Simulation summary

Crystal, Space group, Theory, Remark, Net moment [μB per atom]
NaAg5In7, Imm2, r²SCAN, -, 0.00
strontium zirconium selenide (SrZrSe3), Pnma, HSEsol, -, 0.00
Ba8Zr3Sb4O24, P-3m1, HSE06, -, 0.00
Ba3Mo2O8, C2/c, r²SCAN, -, 0.00
YHf5N4, C2/m, r²SCAN, -, 0.00
Zr4BN3, R-3m, r²SCAN+rVV10, -, 0.00
Y2Fe2Ga2C, C2/m, r²SCAN, -, 0.00
KSi2N3, Cmc21, r²SCAN, -, 0.00
ScTeSe, Cmcm, r²SCAN+rVV10, -, 0.00
Ho2CuGe4O12, P-1, r²SCAN+rVV10, 4f moments left out; the magnetic order is undecided, 0.05
BaAs3, C2/m, r²SCAN+rVV10, -, 0.00
Gd2Ru2O7, Fd-3m, r²SCAN, the magnetic order is undecided, 0.00